DFT results

Within MS2, Nb4P2O (P-6m2) is found to have an electronic density of states near the Fermi level (within about 0.2 eV) of 0.422 states/eV per atom.
Within optB88-vdW, rock-salt zirconium(III) nitride (Fm-3m) (+0.75% uniaxial strain along [001]) is found to have an electronic density of states near the Fermi level (within about 0.2 eV) of 0.341 states/eV per atom, an average Fermi velocity of 10.01 10⁵ m/s, an energy difference ΔE with respect to the unstrained lattice of 1.123 meV atom⁻¹ and a σ_uniaxial (tensile > 0) of 3.584 GPa.
Within PBEsol+D3, SrMg2Pb (P4/mmm) is found to have an electronic density of states near the Fermi level (within about 0.2 eV) of 0.507 states/eV per atom and an average Fermi velocity of 6.477 10⁵ m/s.
Within PBE, CaNi4PbSi2 (P-6m2) is found to have an electronic density of states near the Fermi level (within about 0.2 eV) of 0.661 states/eV per atom.
Within PBEsol, VGe2Sb (R3m) (-0.8% biaxial strain in the (0001) plane) is found to have an electronic density of states near the Fermi level (within about 0.2 eV) of 0.754 states/eV per atom, an average Fermi velocity of 2.540 10⁵ m/s, an energy difference ΔE with respect to the unstrained lattice of 1.095 meV atom⁻¹ and an average in-plane stress (tensile positive) of -0.987 GPa.
Experimentally, Fe3Si (Fm-3m) has an ordered moment of 2.15 μB (Cu2MnAl type, for Fe, Fe II site). triiron silicide (Fm-3m) was studied in AM05, where its electronic density of states near the Fermi level (within about 0.2 eV) equals 0.810 states/eV per atom, its average Fermi velocity equals 2.329 10⁵ m/s, its spin polarization P close to the Fermi level equals -2.88 % and its maximum atom-resolved spin moment equals 2.463 μB.
Within rev-vdW-DF2, W5Nb (Cmmm) is found to have an electronic density of states near the Fermi level (within about 0.2 eV) of 0.418 states/eV per atom.
Within PBEsol, Pt2Ni2SiGe3 (Pm) (+2.25% shear strain between [001] and [010]) is found to have an electronic density of states near the Fermi level (within about 0.2 eV) of 0.350 states/eV per atom, an energy difference ΔE with respect to the unstrained lattice of 1.371 meV atom⁻¹ and a shearing stress of 1.406 GPa.
Nb2MnSi6 (C222) (+3% biaxial strain in the (001) plane, other dimensions held) was studied in PBE, where its electronic density of states near the Fermi level (within about 0.2 eV) equals 0.254 states/eV per atom, its spin polarization P close to the Fermi level equals -44.73 %, its maximum atom-resolved spin moment equals 1.229 μB, its energy difference ΔE with respect to the unstrained lattice equals 27.53 meV atom⁻¹ and its average in-plane stress (tensile positive) equals 10.01 GPa.
Within WC, Nb (Im-3m) is found to have an electronic density of states near the Fermi level (within about 0.2 eV) of 1.479 states/eV per atom and an average Fermi velocity of 5.740 10⁵ m/s.
Mn2CoPd (P4/mmm) (+2% uniaxial strain along [001], other dimensions held) was studied in LDA, where its electronic density of states near the Fermi level (within about 0.2 eV) equals 0.667 states/eV per atom, its average Fermi velocity equals 3.041 10⁵ m/s, its spin polarization P close to the Fermi level equals 40.05 % and its maximum atom-resolved spin moment equals 3.408 μB.
TiSTe (P-6m2) was studied in PBE, where its electronic density of states near the Fermi level (within about 0.2 eV) equals 0.739 states/eV per atom, its spin polarization P close to the Fermi level equals 23.50 % and its maximum atom-resolved spin moment equals 0.233 μB.
Within rSCAN, Sb (Pm-3m) is found to have an electronic density of states near the Fermi level (within about 0.2 eV) of 0.479 states/eV per atom and an average Fermi velocity of 16.04 10⁵ m/s.
Within r2SCAN+D3(BJ), WTaSSe3 (P3m1) is found to have an electronic density of states near the Fermi level (within about 0.2 eV) of 0.440 states/eV per atom.
C2Si3 (Cm) (-3.6% uniaxial strain along [100]) was studied in PBEsol, where its electronic density of states near the Fermi level (within about 0.2 eV) equals 0.121 states/eV per atom, its energy difference ΔE with respect to the unstrained lattice equals 14.51 meV atom⁻¹ and its σ_uniaxial (tensile > 0) equals -11.14 GPa.
Within rev-vdW-DF2, ZrTiSi2 (Pmn21) (+1% biaxial strain in the (001) plane, other dimensions held) is found to have an electronic density of states near the Fermi level (within about 0.2 eV) of 0.292 states/eV per atom.
Within AM05, Ag2CuNi (P4/mmm) (at 16 GPa) is found to have an electronic density of states near the Fermi level (within about 0.2 eV) of 0.516 states/eV per atom.
Within PBE+D3(BJ), ScVSe2Te2 (P-6m2) is found to have an electronic density of states near the Fermi level (within about 0.2 eV) of 0.635 states/eV per atom, a spin polarization P close to the Fermi level of -6.77 % and a maximum atom-resolved spin moment of 1.037 μB.
Within PBE, alpha-zirconium monosilicide (+0.75% biaxial strain in the (010) plane) is found to have an electronic density of states near the Fermi level (within about 0.2 eV) of 0.278 states/eV per atom, an energy difference ΔE with respect to the unstrained lattice of 1.647 meV atom⁻¹ and an average in-plane stress (tensile positive) of 1.935 GPa.
Fe2Ni (Fd-3m) was studied in PBEsol, where its electronic density of states near the Fermi level (within about 0.2 eV) equals 0.869 states/eV per atom, its spin polarization P close to the Fermi level equals -26.54 % and its maximum atom-resolved spin moment equals 1.976 μB.
Within GFN1-xTB (tight binding), SnSi3C2Ge2 (Pm) (+3.6% shear strain between [001] and [010]) (remark: doubtful: it relaxed to a cell whose proportions differ from the given one's by over 8%) is found to have an electronic density of states near the Fermi level (within about 0.2 eV) of 0.240 states/eV per atom, an energy difference ΔE with respect to the unstrained lattice of 3.137 meV atom⁻¹ and a shearing stress of 1.731 GPa.
Within revPBE, Al3B2P3Sb2 (R3m) (at 4 GPa) is found to have an electronic density of states near the Fermi level (within about 0.2 eV) of 0.112 states/eV per atom.
Within PBEsol, CdAg (P-6m2) is found to have an electronic density of states near the Fermi level (within about 0.2 eV) of 0.313 states/eV per atom and an average Fermi velocity of 12.23 10⁵ m/s.
GdYPt2Pb2 (R3m) was studied in WC, where its electronic density of states near the Fermi level (within about 0.2 eV) equals 1.096 states/eV per atom, its spin polarization P close to the Fermi level equals -10.39 % and its maximum atom-resolved spin moment equals 7.017 μB.